Computed values

At the DFT (r2SCAN) level, CuPt2S4 [P2/m, no. 10] (at T = 600 K) shows a force from third-order IFCs as % of that from second-order IFCs at classical thermal displacements of 20, a percent of heat-carrying phonon scattering due to four-phonon processes of 16 and a tunnelling contribution as a percentage of thermal conductivity of 5.
At the DFT (r2SCAN) level, BeZnSi2As4 [I-4] (at 300 K) shows a lattice thermal conductivity κL of an individual 100 nm crystallite along the a axis of 11 W/m·K, a lattice thermal conductivity along the b axis within a single 100 nm grain of 11 W/m·K and a lattice thermal conductivity along the c axis within a single 100 nm grain of 9.0 W/m·K.
According to DFT (r2SCAN), Cu2O3 [R-3c] (at 300 K) has a cutoff frequency for 50% of the phonon heat transport in 100 nm grains of 137 cm-1 and a cutoff frequency for 90% of the phonon heat transport in 100 nm grains of 268 cm-1.
At the DFT (r2SCAN) level, Ru 3d core-level photoemission in TiRu3O8 [Immm, no. 71] (reference: ruthenium, in space group 194) shows a BE relative to EF of 280.79 eV, a XPS binding energy shift of 0.79 eV, an initial-state contribution to the core-level shift of 1.04 eV and a final-state screening contribution to the chemical shift of -0.24 eV.
At the DFT (r2SCAN) level, calcium scandate [Pnma, no. 62] shows an electron-phonon contribution to the band gap temperature coefficient at 300 K (fixed lattice) of -0.32 meV/K, a zero-point vibrational correction to the bandgap without lattice expansion of -470 meV and a phonon-induced band gap shift at 300 K (fixed lattice, including zero-point motion) of -507 meV.
According to HSE06+SOC, mobile electrons in tialite (aluminum titanate) has a peak thermoelectric power factor per relaxation time at 300 K of 7.1 ×10¹⁰ W/(m K² s), a peak thermoelectric power factor per relaxation time at 600 K of 23 ×10¹⁰ W/(m K² s) and a peak thermoelectric power factor per relaxation time at 900 K of 32 ×10¹⁰ W/(m K² s).
At the r²SCAN+rVV10 level, CoMnSe2 [P-4m2] (at 300 K) shows a median phonon group velocity (heat-carrying modes, minimum-κ direction) of 0.99 km/s and a median relaxation time τ of the heat carriers in the most thermally resistive direction of 26 ps.
At the hybrid DFT (HSE06) level, Ba2ZnMoN4 [Pmmn, no. 59] shows an electronic part of the relative permittivity (εel) of 5.56, a n of 2.36, a birefringence magnitude of 0.190, a reflectance R (hν < Eg) of 0.164 and an electronic polarisability of 20.0 Å³ per formula unit.
At the r²SCAN+rVV10 level, SrLaAuSe2S [Cmcm, no. 63] shows a mass-specific isochoric heat capacity at 298 K of 0.235 kJ/(kg K).
According to DFT (r2SCAN), KCd(CO3)F [P-6c2, no. 188] (remark: signs depend on the cell's orientation) has a Pockels coefficient r22 of -3.32 pm/V.
At the r²SCAN+rVV10 and r²SCAN level, C8H20BNaO4 [P21212, no. 18] shows a strongest IR peak position of 1011 cm-1, an integrated molar absorption coefficient of the strongest IR band of 800 km/mol, an IR intensity summed over all modes of 5233 km/mol and a max. polar LO freq. of 3105 cm-1.
According to r²SCAN+SOC, AgCu2SbSe4 [I-42m, no. 121] (remark: The undoped crystal's own electrons and holes change the coefficient by 10 μV/K or more up to 10²⁰ per cm³ at 300 K, up to 10²⁰ at 600 K and up to 10²¹ at 900 K, and the second set's often at heavier doping and lower temperature too. Those values, of which some even have their sign reversed, hang on the overlap, and on giving electrons and holes the same relaxation time. r2SCAN can close a real gap) has an intrinsic thermopower at 300 K of -7 uV/K, an intrinsic thermopower at 600 K of 9 uV/K and an intrinsic thermopower at 900 K of 30 uV/K.